rearranged bare monoclinic ZrO₂(001) after adsorption of 8.4 HCl/nm², in-plane supercell area: 1.07 nm2 by r²SCAN+rVV10 (remark: a rebuilt layer, which a real surface needn't reach) => Q_Bader (mean) of added H bound to 1 O 0.63 e, mean length of the H-O bonds formed by added H with O coordination number 1 0.976 Å
(112̄0) face of 4H-SiC, initially bare, after uptake of 18.6 Cl per square nanometre, in-plane supercell area: 1.07 nm2 by r²SCAN+rVV10 (remark: a rebuilt layer, which a real surface needn't reach) => Q_Bader (mean) of added Cl bound to 1 Si -0.76 e, mean length of the Cl-Si bonds formed by added Cl with Si coordination number 1 2.039 Å
AlN(101̄0) terminated by one OH per top Al and one H per top N, loaded with 6.5 HCl/nm², in-plane supercell area: 0.93 nm2 by r²SCAN+rVV10 (remark: a rebuilt layer, which a real surface needn't reach; the starting surface has a lower form) => Q_Bader (mean) of added H bound to 1 N 0.43 e
HF-covered rutile GeO₂(110) (0.9 HF/nm², initially bare), in-plane supercell area: 1.07 nm2 by r²SCAN+rVV10 (remark: sensitive to the slab's thickness) => Q_Bader (mean) of added H bound to 1 O 0.65 e, mean length of the H-O bonds formed by added H with O coordination number 1 0.977 Å
Ge(100)-(2×1), with one Cl on each dimer atom, after adsorbing 12.5 O per nm², 1.28 nm² cell by r²SCAN+rVV10 (remark: a rebuilt layer, which a real surface needn't reach) => average net charge from Bader analysis per added O atom coordinated by 2 Ge and located over 0.6 Å lower than at least one of them -1.25 e, avg. O-Ge bond length (added O bonded to 2 Ge, ≥1 of them over 0.6 Å above it) 1.761 Å
rearranged form of fluorinated α-Al2O3(1-102), with terminal F and bridging F, after adsorbing 3.3 HF per nm², in-plane supercell area: 1.22 nm2 by r²SCAN+rVV10 (remark: a rebuilt layer, which a real surface needn't reach) => Q_Bader (mean) of added F bound to 2 Al -0.90 e, mean length of the F-Al bonds formed by added F with Al coordination number 2 1.842 Å